a-Al2O3–Zr3Nb interface by r2SCAN with HSE06 band edges (remark: a learned potential made the glass; doubtful) -> hole barrier 4.70 eV
RuO2 (110) on top of Sr3SnO (110), coincidence cell 2 by r2SCAN+rVV10 -> work of separation 1.98 J/m², shortest distance across 2.36 Å, contact potential 3.94 eV
junction between AlxGa1−xN (x = 0.1875) and InxGa1−xN (x = 0.125) on a (0001) In0.125Ga0.875N substrate by HSE06 + spin-orbit coupling -> electron barrier from the first layer into the second -0.489 eV, calculated first layer's gap 3.35 eV, calculated second layer's gap 2.69 eV
Mg (10-10) on top of RbI (100) by r2SCAN+rVV10 (remark: this method failed a lab check: work of separation) -> work of separation 0.330 J/m²
junction between Ge and AlxGa1−xAs (x = 0.125) on a (110) Ge substrate by HSE06 + spin-orbit coupling (remark: this method failed a lab check: barrier for electrons) -> electron barrier from the first layer into the second 0.0510 eV
trigonal SiO2 (10-10)/Ca3BN3 (110) junction by r2SCAN+rVV10 with HSE06 band edges -> valence offset (film less substrate) -4.96 eV, conduction offset (film less substrate) 1.61 eV
Rb2PtC2 (11-20)/CuGaS2 (103) junction by r2SCAN+rVV10 with HSE06 band edges -> valence offset (film less substrate) 0.466 eV, conduction offset (film less substrate) -0.230 eV
a-Si0.9Al0.1O1.95 in contact with GaN by r2SCAN with hybrid band edges (remark: a learned potential made the glass; this method failed a lab check: barrier for electrons) -> electron barrier 4.37 eV